formula & space group & method & result \\
\hline
triclinic C$_{16}$H$_{22}$N$_4$NiO$_{10}$S$_2$ & No. 2 & r2SCAN+rVV10 & closest H–O contact distance 0.97 Å; closest N–H contact distance 1.02 Å; closest H–C contact distance 1.08 Å; closest N–C contact distance 1.32 Å; first-neighbor distance r(C–C) 1.37 Å; closest O–S contact distance 1.46 Å \\
CaTh3N4 & Pm-3m & DFT-r2SCAN & closest Ca–N contact distance 2.56 Å; closest Th–N contact distance 2.56 Å \\